Crystal & Case & Theory & Remark & Result \\
\hline
SiH$_{3}$N(C(CH$_{3}$)(NCH(CH$_{3}$)$_{2}$))(CH(CH$_{3}$)$_{2}$)* → iPr-amd* + SiH$_{3}$* on the Si-terminated CoSi$_{2}$(111) surface & iPr-amd: N,N'-diisopropylacetamidinate & RPBE//rev-vdW-DF2 & not checked against measurements & energy change of the surface reaction, each species adsorbed on its own -0.90 eV \\
SiI$_{2}$N(C(CH$_{3}$)(NCH$_{3}$))(CH$_{3}$)* → SiIN(C(CH$_{3}$)(NCH$_{3}$))(CH$_{3}$)* + I* on the Si-terminated IrSi(011) surface (b < a < c) & - & RPBE//rev-vdW-DF2 & not checked against measurements & energy change of the surface reaction, each species adsorbed on its own -1.04 eV \\
the reaction AlCl2* → AlCl* + Cl* on Cu(111) & - & rev-vdW-DF2 & this method puts whole depositions too far uphill & energy change of the surface reaction, each species adsorbed on its own 0.19 eV \\
reaction Ru(dmbd)(CO)2* → Ru(dmbd)(CO)* + CO* on Ru(10-15) & dmbd: 2,3-dimethylbutadiene & RPBE//rev-vdW-DF2 & this method puts whole depositions too far uphill; a bond is so stretched that an adsorbate may be little more than its pieces & energy change of the surface reaction, each species adsorbed on its own 0.04 eV \\
β-Si$_{3}$N$_{4}$(0001) terminated with 6.0 NH$_{2}$ and 6.0 NH groups per nm² & reaction N-H* + SiH2Cl2 → N-SiHCl2* + H2 (first ligand exchange), simulation cell of area 1.50 nm² & r2SCAN+rVV10 & not checked against measurements; other bonds change too & reaction energy with reactants and products at infinite separation -1.04 eV; relative energy of the adsorbed product state before desorption (separated reactants = 0) -1.10 eV; desorption energy of the gas-phase product 0.06 eV \\
clean Mo(110) & reaction MoCl5 → MoCl4* + Cl* at a full inhibitor layer of pivalic acid (bound by tBuCOOH → C5H9O* + O* + ½ H2; 2.6 per nm²), less one molecule per cell,, supercell area of 1.54 nm² & rev-vdW-DF2//r2SCAN+rVV10 & not checked against measurements; its electronic state is in doubt & ΔE, separated reactants → adsorbed products -5.26 eV \\
surface decomposition of CH$_{3}$CCH* to CH$_{2}$CCH* + H* on the Al termination of RuAl(100) & - & rev-vdW-DF2 & not checked against measurements; the program warned about an electronic state & energy change of the surface reaction, each species adsorbed on its own 0.07 eV \\
clean Pt(111) & reaction [C6H15O3Si]* + Ru(tmm)(CO)3 → [C6H15O3Si]Ru(tmm)(CO)2* + CO (Ru(tmm)(CO)3 = tricarbonyl(trimethylenemethane)ruthenium) at a full inhibitor layer of trimethoxy(propyl)silane (bound by Si(nPr)(OMe)3 → SiC6H15O3* + ½ H2; 1.8 per nm²), supercell area of 1.67 nm² & optB88-vdW//r2SCAN+rVV10 & not checked against measurements & ΔE, separated reactants → adsorbed products 0.66 eV; reaction energy between isolated reactants and isolated products 0.94 eV \\
hydroxylated tetragonal SrTiO3(001), SrO-ended, with 3.3 OH that bridge two Sr and 3.3 lattice OH per nm² & etch step HBr(g) → Br (on 2 Sr) + H (on 1 O) (HBr splitting its H-Br bond, starting over Sr and O), 1.21 nm² cell & HSE06-D3(BJ)//r2SCAN+rVV10 & not checked against measurements; the surface is metastable, as it has a lower form & reaction energy with the separated reactants as the zero of energy -2.35 eV; E$_{product}$ − E$_{reactants}$ for the same dissociation (reactants separated, product the lowest in energy found and possibly bonded otherwise than written) -2.44 eV \\
reaction Ni(CH$_{2}$CHCH$_{2}$)$_{2}$* + H* → Ni(CH$_{2}$CHCH$_{2}$)* + CH$_{3}$CHCH$_{2}$* on the Ni/Si-terminated NiSi(111) surface & - & optB88-vdW//rev-vdW-DF2 & this method puts whole depositions too far uphill & energy change of the surface reaction, each species adsorbed on its own -1.05 eV \\
α-quartz SiO$_{2}$(0001) surface with 9.7 geminal OH groups per nm² & etch step (*O)SiF3 + CHF3(g) → *OCHF2 + SiF4(g) (CHF3 breaking the last Si-O back bond; once the site has reacted with 1 HF), in-plane cell area of 1.44 nm² & HSE06-D3(BJ)//r2SCAN+rVV10 & not checked against measurements & ΔE$_{rxn}$ with reactants and products at infinite separation 0.15 eV \\
reaction of adsorbed TiF$_{4}$ with adsorbed AlH$_{3}$ to give adsorbed AlH$_{3}$F and adsorbed TiF$_{3}$ on Al-terminated γ-TiAl(110) & - & r2SCAN+rVV10//rev-vdW-DF2 & this method puts whole depositions too far uphill; a bond is so stretched that an adsorbate may be little more than its pieces; the energy of spin polarization is rev-vdW-DF2's; the slab's lower magnetic state isn't used & energy change of the surface reaction, each species adsorbed on its own 0.19 eV \\
reaction dmap* → CH3N(CH3)CH2C(CH3)O* + H* on Ni-terminated δ-Ni2Si(100) (axes b < a < c) & dmap: 1-dimethylamino-2-propoxide & RPBE//rev-vdW-DF2 & not checked against measurements & energy change of the surface reaction, each species adsorbed on its own 0.43 eV \\
Al(C$_{2}$H$_{5}$)$_{3}$* + IrF$_{6}$* → Al(C$_{2}$H$_{5}$)$_{3}$F* + IrF$_{5}$* step on the (110) surface of IrAl with mixed Al/Ir termination & - & rev-vdW-DF2 & this method puts whole depositions too far uphill; a bond is so stretched that an adsorbate may be little more than its pieces; the surface itself rearranges & energy change of the surface reaction, each species adsorbed on its own -2.72 eV \\
elementary step Rh(C$_{2}$H$_{5}$)F$_{3}$* → RhF$_{3}$* + C$_{2}$H$_{5}$* on RhAl(110) with mixed Al/Rh termination & - & optB88-vdW//rev-vdW-DF2 & this method puts whole depositions too far uphill & energy change of the surface reaction, each species adsorbed on its own 1.34 eV \\
Si(111) capped by a monolayer of H, one on each topmost Si & etch step (*Si)2SiCl2 → the surface without it + SiCl2(g) (SiCl2 leaving; once the site has reacted with 1 HCl), cell area 1.15 nm² & RPBE//r2SCAN+rVV10 & r2SCAN+rVV10 missed its lab check on desorption & ΔE$_{rxn}$ including desorption of the products 1.73 eV; product desorption energy -0.10 eV \\
amorphous TiO$_{2}$ film surface with an areal OH density of 4.1/nm² & reaction [C5H7O2]* + HfCl4 → Cl* + [C5H7O2]HfCl3* at a full inhibitor layer of acetylacetone (enol) (bound by Hacac + OH* → C5H7O2* + H2O; 2.0 per nm²), supercell area of 1.46 nm² & ωB97M-V//r2SCAN+rVV10 & not checked against measurements; one patch of a glass that a learned potential made & ΔE, separated reactants → adsorbed products -1.25 eV \\
elementary step C$_{2}$H$_{6}$* + * → C$_{2}$H$_{5}$* + H* on C54-TiSi$_{2}$(111) with Si termination & - & r2SCAN+rVV10//rev-vdW-DF2 & not checked against measurements & energy change of the surface reaction, each species adsorbed on its own 0.05 eV \\
clean W(110) & reaction Hf(NMe2)4 → C8H23HfN4* + H* (by C-H scission; Hf(NMe2)4 = tetrakis(dimethylamido)hafnium) at a full inhibitor layer of acetylacetone (enol) (bound by Hacac → C5H7O2* + ½ H2; 2.7 per nm²), supercell area of 1.48 nm² & rev-vdW-DF2//r2SCAN+rVV10 & not checked against measurements; a product has no bond to the surface, and might desorb & ΔE, separated reactants → adsorbed products 0.27 eV \\
SiClN(C(CH$_{3}$)(NCH$_{3}$))(CH$_{3}$)* → SiN(C(CH$_{3}$)(NCH$_{3}$))(CH$_{3}$)* + Cl* on the Ru/Si-terminated (110) surface of CsCl-type RuSi & - & rev-vdW-DF2 & not checked against measurements & energy change of the surface reaction, each species adsorbed on its own 0.88 eV \\
clean Si(001)-(2×1) with a top layer of Ge & reaction Te (adatom) + Ge (top layer) → Te (top layer) + Ge (adatom) (an adatom's exchange into the top layer), surface supercell of 2.36 nm² & rev-vdW-DF2//r2SCAN+rVV10 & not checked against measurements & reaction energy -0.47 eV \\
CHNH* dissociation to HCN* and H* on Mo/Si-terminated t-MoSi$_{2}$(110) & - & r2SCAN+rVV10//rev-vdW-DF2 & not checked against measurements & energy change of the surface reaction, each species adsorbed on its own 0.42 eV \\
amorphous MoO$_{3}$ with 4.1 × 10¹⁴ OH/cm² (model of Mo native oxide) & reaction H2 → H* + H*, supercell area of 1.46 nm² & ωB97M-V//r2SCAN+rVV10 & not checked against measurements; one patch of a glass that a learned potential made & reaction energy with the products still adsorbed and the surface annealed, referenced to the separated reactants 0.88 eV \\
Cu$_{2}$O(100) with 5.6 bridging OH/nm² (model of native copper oxide) & reaction O-H* + Hf(MeCp)2Me(OMe) → O-Hf(MeCp)2(OMe)* + CH4 (Hf(MeCp)2Me(OMe) = methoxo(methyl)bis(methylcyclopentadienyl)hafnium), supercell area of 1.43 nm² & optB88-vdW//r2SCAN+rVV10 & not checked against measurements & ΔE, separated reactants → adsorbed products -2.62 eV; reaction energy between isolated reactants and isolated products -2.35 eV; desorption energy of the gaseous by-product 0.27 eV \\